Computed values

We ran rev-vdW-DF2 on Cu(iPr-amd) adsorbed on Al/Cu-terminated θ-CuAl2(101) (iPr-amd: N,N'-diisopropylacetamidinate) and found that its shortest Cu–Al bond length between adsorbate and surface is 2.44 Å, its shortest Cu(adsorbate)–Cu(surface) bond length is 2.60 Å, its shortest N–Al bond length between adsorbate and surface is 1.95 Å, its shortest N–Cu bond length between adsorbate and surface is 2.31 Å, its d_max(C-C) within the adsorbate is 1.53 Å and its Cu-N bond length of the adsorbed species is 2.00 Å.